Formula  Space group  Case  Theory  Remark  Result
CaPt3P  P4/nmm  -  PBEsol+SOC  -  plasma energy 3.5 eV; root mean square Fermi speed 0.42 ×10⁶ m/s; coupling weighted logarithmic mean phonon energy 10 meV; coupling weighted root mean square phonon energy 14 meV; lambda times mean square phonon energy 160 meV²; phonon energy below which half of lambda lies 9.0 meV
Ag₂SeO₄  Fddd, No. 70  -  hybrid DFT (HSE06)  -  electronic permittivity 3.46; refractive index 1.86; birefringence 0.024; reflectance below the gap 0.090; electronic polarisability 11.1 Å³ per formula unit
Ba₃Fe₂RhO₉  P6₃mc, No. 186  -  r²SCAN+U  -  rms displacement along one axis at 298 K (Ba) 0.081 Å; rms displacement along one axis at 298 K (Fe) 0.067 Å; rms displacement along one axis at 298 K (Rh) 0.059 Å; rms displacement along one axis at 298 K (O) 0.088 Å
Mg₇Si₈O₂₂(O₂)  C2/m, No. 12  positive charge carriers (holes)  HSE06+SOC  The holes are so heavy that they may hop rather than move in bands, which the calculation assumes  highest power factor over relaxation time (300 K) 0.18 ×10¹⁰ W/(m K² s); highest power factor over relaxation time (600 K) 0.093 ×10¹⁰ W/(m K² s); highest power factor over relaxation time (900 K) 0.063 ×10¹⁰ W/(m K² s)